DFT results

Mo5S2Se6Te2 (P3m1), on the lattice of Hf5S2Se6Te2 by HSE → electronic density of states near the Fermi level (within about 0.4 eV) 0.470 states/eV per atom, spin polarisation near the Fermi level 70.10 %, largest local magnetic moment (spin contribution) 2.184 μ_B
Sr2CaIn3Bi6 (C2/m, No. 12) by r²SCAN → electronic density of states near the Fermi level (within about 0.4 eV) 0.432 states/eV per atom, Hill shear modulus 14.40 GPa, polycrystalline Young's modulus (Hill) 38.39 GPa, highest Gamma-point phonon wavenumber of the calculated cell 153.2 cm^-1, alloy formation enthalpy from the P4/mmm parent compounds SrInBi2 and CaInBi2 -0.192 meV per atom, polycrystalline Poisson's ratio ν (Hill average) 0.333
Sr3LaFe4C4 (I4mm, No. 107), using the Ca3LaFe4C4 cell parameters by PBEsol+SOC → electronic density of states near the Fermi level (within about 0.4 eV) 0.824 states/eV per atom
RuNi2Al2Ge (I4/mmm, No. 139) by DFT-LDA → electronic density of states near the Fermi level (within about 0.4 eV) 0.444 states/eV per atom
RhAu2Zn3 (P4/mmm, No. 123) by vdW-DF-C09 → electronic density of states near the Fermi level (within about 0.4 eV) 0.267 states/eV per atom
NbAl2 (P6/mmm) by mBEEF → electronic density of states near the Fermi level (within about 0.4 eV) 0.611 states/eV per atom
Ta6C5 (C2/m, No. 12), (001) biaxial strain, ε = +2% by BEEF-vdW → electronic density of states near the Fermi level (within about 0.4 eV) 0.332 states/eV per atom, elastic strain energy 14.71 meV per atom, half-trace of the in-plane stress tensor (compression negative) 9.515 GPa
Sr3CaRh6Mg2 (R3m, No. 160) by rev-vdW-DF2 (remark: doubtful: the average over energy may be far from the value at the Fermi level itself, and can even change the other way) → electronic density of states near the Fermi level (within about 0.4 eV) 0.945 states/eV per atom
Re3C (P-6m2, No. 187) by GGA-PBEsol → electronic density of states near the Fermi level (within about 0.4 eV) 0.425 states/eV per atom, highest Gamma-point phonon wavenumber of the calculated cell 678.2 cm^-1
Lu2HfC2 (Immm, No. 71) by GAM → electronic density of states near the Fermi level (within about 0.4 eV) 0.420 states/eV per atom
Cu3PtCd8 (Pm-3m) by r²SCAN → electronic density of states near the Fermi level (within about 0.4 eV) 0.387 states/eV per atom, highest Gamma-point phonon wavenumber of the calculated cell 168.8 cm^-1, alloy formation enthalpy from the Fm-3m parent compounds PtCd2 and CuCd2 9.366 meV per atom
WMoAgAl9 (P312, No. 149) by r²SCAN → electronic density of states near the Fermi level (within about 0.4 eV) 0.422 states/eV per atom